## BaGa2H2 (space group P-3m1, trigonal)
HSEsol results
density of electronic states g(E) within roughly 0.2 eV on either side of the Fermi level: 0.030 states/eV per atom

## L12 Ni3Sn (space group Pm-3m, cubic), +3% equibiaxial strain in (001), other strain components zero
revTPSS results
density of electronic states g(E) within roughly 0.2 eV on either side of the Fermi level: 0.710 states/eV per atom
average vF: 1.453 10⁵ m/s
E_strain: 27.30 meV/atom
mean biaxial stress (tension positive): 11.14 GPa

## BaAu2Sn2 (space group I4/mmm, tetragonal), strained +1.5% in shear between [110] and [001]
SCAN results
density of electronic states g(E) within roughly 0.2 eV on either side of the Fermi level: 0.423 states/eV per atom

## In3Ga (space group Pm-3m, cubic), in the In3Sn lattice
WC results
remark: doubtful
density of electronic states g(E) within roughly 0.2 eV on either side of the Fermi level: 0.550 states/eV per atom
average vF: 9.806 10⁵ m/s